DFT results

Formula; Space group; Functional; Elastic modulus C33 [GPa]; Elastic modulus C44 [GPa]; Poisson's ratio (Voigt–Reuss–Hill average); Isotropic aggregate V_P [km s⁻¹]; Polycrystalline shear wave velocity [km s⁻¹]; θ_D^el [K]
trigonal SrGa2H2; #164; DFT (PBEsol); 68.40; 47.59; 0.145; 4.737; 3.052; 404.0
δ-WN; #187; DFT (PBEsol); 749.0; 127.4; 0.307; 6.309; 3.331; 512.9